Simulation summary

the decomposition of surface-bound CH₃C(C)CHCCH₃ to surface-bound CH₃C(C)CHCCH₂ and hydrogen adatom on Ru(0001) was studied in harmonic transition-state theory on optB88-vdW//rev-vdW-DF2 (remark: the same calculation in rev-vdW-DF2 missed its lab check on barriers), where its decadic logarithm of the forward rate coefficient in s⁻¹ at 200 °C equals 9.9, its decadic logarithm of the forward rate coefficient in s⁻¹ at 300 °C equals 10.5, its decadic logarithm of the forward rate coefficient in s⁻¹ at 400 °C equals 10.9 and its 300 °C reverse rate constant per site at unit coverages, log10(k/s⁻¹) equals 7.6.

Within harmonic transition-state theory on optB88-vdW//rev-vdW-DF2, the reaction MoCp2Cl2* + B* → MoCp2Cl* + BCl* on Mo(110) (remark: the same calculation in rev-vdW-DF2 missed its lab check on barriers; the barrier may be far too high, as the path may not begin at the reactant's lowest pose) is found to have a 200 °C forward rate constant per site at unit coverages, log10(k/s⁻¹) of -4.0, a 300 °C forward rate constant per site at unit coverages, log10(k/s⁻¹) of -1.0, a 400 °C forward rate constant per site at unit coverages, log10(k/s⁻¹) of 1.1 and a 300 °C reverse rate constant per site at unit coverages, log10(k/s⁻¹) of -22.7.

Within harmonic transition-state theory on RPBE//rev-vdW-DF2, the dissociation of adsorbed AlCl₂F into adsorbed AlCl₂ and F on the Al/Ni-terminated NiAl(110) surface is found to have a decadic logarithm of the forward rate coefficient in s⁻¹ at 200 °C of 6.6, a decadic logarithm of the forward rate coefficient in s⁻¹ at 300 °C of 7.8, a decadic logarithm of the forward rate coefficient in s⁻¹ at 400 °C of 8.6, a 300 °C reverse rate constant per site at unit coverages, log10(k/s⁻¹) of 11.4 and a log₁₀ of the surface reaction probability per collision from the gas phase at 300 °C of -1.5.

Within harmonic transition-state theory on rev-vdW-DF2, the reaction Rh(acac)(CO)2* + H* → Rh(CO)2* + Hacac* on Rh(111) (Hacac: acetylacetone (enol), acac: acetylacetonate) (remark: this method missed its lab check on barriers; the saddle is only one stage's, and another may be higher; DFT didn't follow the whole path) is found to have a 200 °C forward rate constant per site at unit coverages, log10(k/s⁻¹) of -1.5, a 300 °C forward rate constant per site at unit coverages, log10(k/s⁻¹) of 1.2, a 400 °C forward rate constant per site at unit coverages, log10(k/s⁻¹) of 3.0 and a 300 °C reverse rate constant per site at unit coverages, log10(k/s⁻¹) of 5.8.

Within harmonic transition-state theory on optB88-vdW//rev-vdW-DF2, the reaction Pt(acac)* + H* → Pt* + Hacac* on Si-terminated PtSi(011) (axes b < a < c) (Hacac: acetylacetone (enol), acac: acetylacetonate) (remark: the same calculation in rev-vdW-DF2 missed its lab check on barriers; the barrier may be far too high, as the path may not begin at the reactant's lowest pose) is found to have a 200 °C forward rate constant per site at unit coverages, log10(k/s⁻¹) of -6.2, a 300 °C forward rate constant per site at unit coverages, log10(k/s⁻¹) of -2.5, a 400 °C forward rate constant per site at unit coverages, log10(k/s⁻¹) of 0.1 and a 300 °C reverse rate constant per site at unit coverages, log10(k/s⁻¹) of 6.8.

Within harmonic transition-state theory on RPBE//rev-vdW-DF2, the reaction Ir(acac)* + O* → Ir* + CH3C(O)2CHC(CH3)O* on Ir(211) (acac: acetylacetonate) (remark: the barrier may be too low, as DFT didn't follow the whole path; only an estimate, as no saddle converged) is found to have a 200 °C forward rate constant per site at unit coverages, log10(k/s⁻¹) of -3.5, a 300 °C forward rate constant per site at unit coverages, log10(k/s⁻¹) of -0.5, a 400 °C forward rate constant per site at unit coverages, log10(k/s⁻¹) of 1.6 and a 300 °C reverse rate constant per site at unit coverages, log10(k/s⁻¹) of 11.2.

the reaction CH3F* → CH3* + F* on Si-terminated tetragonal MoSi2(112) was studied in harmonic transition-state theory on rev-vdW-DF2 (remark: this method missed its lab check on barriers; a structure isn't fully relaxed), where its decadic logarithm of the forward rate coefficient in s⁻¹ at 200 °C equals 7.5, its decadic logarithm of the forward rate coefficient in s⁻¹ at 300 °C equals 8.3, its decadic logarithm of the forward rate coefficient in s⁻¹ at 400 °C equals 8.9, its 300 °C reverse rate constant per site at unit coverages, log10(k/s⁻¹) equals -16.6 and its log₁₀ of the surface reaction probability per collision from the gas phase at 300 °C equals -4.1.